{"formula": "Ta2PdTe5", "sg": "Cmcm, no. 63", "xc": "r²SCAN+rVV10", "volume-normalized absorption cross section of a small nanosphere in water (400–700 nm) [μm²/μm³]": 13, "volume-normalized absorption cross section of a small nanosphere in water (700–1350 nm) [μm²/μm³]": 4.9}
{"formula": "MgNi4Zn3", "sg": "P4/mmm, no. 123", "xc": "DFT-r2SCAN", "optical reflectivity R at 450 nm [%]": 43, "optical reflectivity R at 550 nm [%]": 57, "optical reflectivity R at 633 nm [%]": 63, "optical reflectivity R at 650 nm [%]": 63}
{"formula": "ZnMnSi4O10", "sg": "P4/ncc, no. 130", "xc": "r²SCAN+U", "effective hole mass parallel to the ab plane [m_e]": 7.1}
{"formula": "Y3MgRh2", "sg": "Ibam", "xc": "DFT-r2SCAN", "unscreened plasma energy of the conduction electrons [eV]": 2.70, "minimum unscreened plasma energy over polarizations [eV]": 2.35, "lowest plasmon energy ħω_pl [eV]": 11.08, "quasi-static Q_LSPR (−ε1/ε2) at 633 nm": 0.28, "opaque-surface solar absorptance α_sol [%]": 44, "T_vis of a 10 nm film [%]": 34}